First-principles data

When CeNi3Cd2 (R3m) is calculated with r²SCAN, the theoretical E$_{g}$ is 0.0 eV.

When KNi$_{2}$CrO$_{6}$ (P$\bar{3}$1m, no. 162) is calculated with r2SCAN+rVV10, the theoretical E$_{g}$ is 0.8 eV.

When Hf$_{4}$Os$_{7}$Sb$_{6}$ (Im$\bar{3}$m, no. 229) is calculated with GGA-PBE, the volume is 19 Å³ per atom.

When LiBaCa$_{9}$Al (I$\bar{4}$m2, no. 119) is calculated with r²SCAN, the net spin moment is 0.0 μB/atom.